{"compound": "alpha-silver antimony disulfide", "space_group": "C2/c", "method": "hybrid DFT (HSE06)", "computed band gap [eV]": 1.99, "experimental value": "band gap = 1.7 eV (miargyrite)"}
{"compound": "BaSc2TeSe3", "space_group": "Cmcm", "method": "DFT (r2SCAN)", "mean atomic volume [Å³/atom]": 27.5}